zinc-blende BN, interstitial H atom, neutral charge state with 1 unpaired electron by DFT (r2SCAN) → H–N distance (2nd to 4th nearest N atoms) 2.07 Å, H–N stretching force constant for the 2nd to 4th nearest N atoms 3.0 eV/Å²
wurtzite GaN [P6₃mc], interstitial H atom, defect charge of +1 by DFT (r2SCAN) → shortest H–N interatomic distance 1.01 Å, shortest H–Ga interatomic distance 1.91 Å, H–Ga distance (2nd to 4th nearest Ga atoms) 2.40 Å